When TaNb3W2Mo2 in I4mm is calculated with MACE-MPA-0 (machine-learned potential), the G$_H$ is 79.58 GPa, the modulus of elasticity (Hill average) is 217.3 GPa, the Γ-point frequency of the computational cell's topmost phonon branch is 245.4 cm^-1, the energy of mixing ΔE$_{mix}$ (reference states: Ta$_2$WMo and Nb$_2$WMo, both in space group P4/mmm) is 1.390 meV atom⁻¹, the ν (Hill average) is 0.366 and the aggregate compressional wave velocity V$_P$ is 5.493 km s⁻¹.
We ran MACE-MPA-0 (machine-learned potential) on Y2Ga in I4/mcm and found that its G$_H$ is 31.84 GPa, its modulus of elasticity (Hill average) is 79.42 GPa, its C11 is 85.01 GPa, its C12 is 40.78 GPa, its C13 is 34.01 GPa and its C33 is 83.83 GPa.
When tetragonal TbSCl in P4/nmm, No. 129 is calculated with SevenNet-0 (machine-learned potential), the G$_H$ is 30.62 GPa, the modulus of elasticity (Hill average) is 81.27 GPa, the C11 is 104.2 GPa, the C12 is 53.73 GPa, the C13 is 60.23 GPa and the C33 is 168.1 GPa.
We ran DFT-PBEsol on tetragonal Ga$_2$SiS in I$\bar{4}$2d, No. 122 and found that its G$_H$ is 35.57 GPa, its modulus of elasticity (Hill average) is 91.03 GPa, its C11 is 98.93 GPa, its C12 is 56.47 GPa and its C13 is 51.22 GPa.
When Ti6PtAl2 in P-62m is calculated with PET-OMAD-S (machine-learned potential), the G$_H$ is 58.59 GPa, the modulus of elasticity (Hill average) is 150.1 GPa, the C11 is 204.8 GPa, the C12 is 85.78 GPa, the C13 is 78.73 GPa and the C33 is 146.5 GPa.
When tetragonal GaCa$_5$ in P4/mmm, No. 123 is calculated with MACE-MPA-0 (machine-learned potential), the G$_H$ is 13.27 GPa, the modulus of elasticity (Hill average) is 32.64 GPa, the C11 is 44.05 GPa, the C12 is 3.06 GPa, the C13 is 14.79 GPa and the C33 is 27.93 GPa.
We ran PET-OMAD-S (machine-learned potential) on cubic Pt$_4$MgY$_3$Sb$_4$ in P$\bar{4}$3m, No. 215 and found that its G$_H$ is 46.42 GPa, its modulus of elasticity (Hill average) is 121.0 GPa, its Γ-point frequency of the computational cell's topmost phonon branch is 219.8 cm^-1, its energy of mixing ΔE$_{mix}$ (reference states: MgPtSb and YPtSb, both in space group F$\bar{4}$3m) is 23.44 meV atom⁻¹, its ν (Hill average) is 0.303 and its aggregate compressional wave velocity V$_P$ is 4.156 km s⁻¹.
When orthorhombic InYTe$_2$ in Amm2, No. 38 is calculated with DFT-PBEsol, the G$_H$ is 33.77 GPa, the modulus of elasticity (Hill average) is 84.26 GPa, the ν (Hill average) is 0.248, the aggregate compressional wave velocity V$_P$ is 3.824 km s⁻¹, the transverse sound velocity v$_t$ of the polycrystalline aggregate is 2.215 km s⁻¹ and the Debye characteristic temperature from elastic data is 241.9 K.